(010)-oriented orthorhombic thallium(III) fluoride surface (space group Pnma, No. 62), 3.5 Å thick layer by PET-MAD-S 1.6 (machine-learned potential) -> surface energy 0.33 J/m²
(001)-oriented tetragonal Ta5Mo2 surface (space group I4/mmm, No. 139), 11.4 Å thick layer by HSEsol (remark: doubtful: it includes the strain energy of another functional's geometry) -> surface energy 3.18 J/m²
InAl3BAs5 (space group R3m), (11-20) surface, 5.9 Å film by r2SCAN+D3(BJ)-ATM -> surface energy 0.71 J/m²
(010)-oriented monoclinic MgCdSeTe surface (space group Cc, No. 9), 8.8 Å thick layer by PET-MAD-S 1.6 (machine-learned potential) -> surface energy 0.36 J/m²
Pt8Sn (space group I4/mmm), (110) surface, 11.8 Å film by HSE06 (remark: doubtful: it includes the strain energy of another functional's geometry) -> surface energy 1.98 J/m²
(10-10)-oriented trigonal Y3As2Bi surface (space group P-3m1, No. 164), 14.3 Å thick layer by SevenNet-0 (machine-learned potential) -> surface energy 1.30 J/m²
(10-10)-oriented trigonal Zr3RuZn2 surface (space group P-3m1, No. 164), 15.9 Å thick layer by r2SCAN+SOC (remark: doubtful: it includes the strain energy of another functional's geometry) -> surface energy 1.77 J/m²
RbMgSb (space group P4/nmm), (100) surface, 12.1 Å film by r2SCAN+D3(BJ) (remark: doubtful: it includes the strain energy of another functional's geometry) -> surface energy 0.55 J/m²
YNiAl3 (space group Pnma), (010) surface, 4.0 Å film by MACE-MPA-0 (machine-learned potential) -> surface energy 1.34 J/m²
Sc6Sn2Si (space group P-62m), (10-10) surface, 6.6 Å film by r2SCAN -> surface energy 1.38 J/m²
(101)-oriented tetragonal Ti2Fe surface (space group I4/mmm, No. 139), 8.4 Å thick layer by HSE06 (remark: doubtful: it includes the strain energy of another functional's geometry) -> surface energy 2.76 J/m²
Pt (space group Fm-3m), (311) surface, 3.5 Å film by HSE06 (remark: doubtful: it includes the strain energy of another functional's geometry) -> surface energy 1.92 J/m² [experimental value: Pt (Fm-3m): mean surface energy = 2.28 J/m² (polycrystal)]
(11-20)-oriented rhombohedral ScPt4Al3 surface (space group R-3m, No. 166), 10.7 Å thick layer by HSE12s (remark: doubtful: it includes the strain energy of another functional's geometry) -> surface energy 1.60 J/m²
(100)-oriented tetragonal Sr8Ag surface (space group I4/mmm, No. 139), 6.8 Å thick layer by PBEsol -> surface energy 0.36 J/m²
(10-11)-oriented trigonal La2Pd6Sn surface (space group P-3m1, No. 164), 7.7 Å thick layer by r2SCAN+SOC -> surface energy 1.11 J/m²
(010)-oriented orthorhombic TiMo3 surface (space group Cmmm, No. 65), 11.2 Å thick layer by r2SCAN -> surface energy 2.74 J/m²
(110)-oriented tetragonal GaAlBi2 surface (space group I-42d, No. 122), 9.0 Å thick layer by PBEsol -> surface energy 0.43 J/m²
(11-20)-oriented trigonal MgBe2P2 surface (space group P-3m1, No. 164), 10.9 Å thick layer by PBEsol -> surface energy 1.00 J/m²
(100)-oriented tetragonal MgLaSn surface (space group I4/mmm, No. 139), 4.5 Å thick layer by PBEsol -> surface energy 1.05 J/m²
(100)-oriented Gd2S3-type scandia surface (space group Pnma, No. 62), 5.6 Å thick layer by MACE-MPA-0 (machine-learned potential) -> surface energy 0.74 J/m²
(11-20)-oriented rhombohedral Ga3Al2PSb4 surface (space group R3m, No. 160), 6.4 Å thick layer by HSE06 (remark: doubtful: it includes the strain energy of another functional's geometry) -> surface energy 0.58 J/m²
Pd2AgGa (space group P4/mmm), (110) surface, 8.2 Å film by HSE12s (remark: doubtful: it includes the strain energy of another functional's geometry) -> surface energy 1.05 J/m²
(101)-oriented tetragonal UCuSb2 surface (space group P4/nmm, No. 129), 11.7 Å thick layer by N12 (remark: doubtful: it includes the strain energy of another functional's geometry) -> surface energy 0.98 J/m²
Mn2Pd3Au6 (space group C2/m), (100) surface, 8.6 Å film by LDA (remark: doubtful: it includes the strain energy of another functional's geometry) -> surface energy 1.83 J/m²
(010)-oriented orthorhombic Ag3InSn2 surface (space group Cmcm, No. 63), 12.8 Å thick layer by HSEsol (remark: doubtful: it includes the strain energy of another functional's geometry) -> surface energy 0.87 J/m²
Zr2TiIr2In3 (space group Amm2), (010) surface, 6.4 Å film by HISS (remark: doubtful: it includes the strain energy of another functional's geometry) -> surface energy 2.17 J/m²
CdZnGe2O6 (space group C2/c), (001) surface, 10.6 Å film by BEEF-vdW (remark: doubtful: it includes the strain energy of another functional's geometry) -> surface energy 0.88 J/m²
(001)-oriented monoclinic Rh2Cu5 surface (space group C2/c, No. 15), 10.0 Å thick layer by r2SCAN -> surface energy 2.17 J/m²
(010)-oriented double perovskite lanthanum zinc titanate surface, 11.2 Å thick layer by r2SCAN+rVV10 -> surface energy 1.39 J/m²
(110)-oriented tetragonal Fe5Co3PtNi surface (space group P4mm, No. 99), 5.8 Å thick layer by EAM (force field) -> surface energy 1.92 J/m²
(010)-oriented orthorhombic LiCNS surface (space group Pnma, No. 62), 3.6 Å thick layer by vdW-DF3-opt2 (remark: doubtful: it includes the strain energy of another functional's geometry) -> surface energy 0.19 J/m²
(100)-oriented monoclinic CoVO4 surface (space group C2/m, No. 12), 11.0 Å thick layer by r2SCAN+rVV10 -> surface energy 1.33 J/m²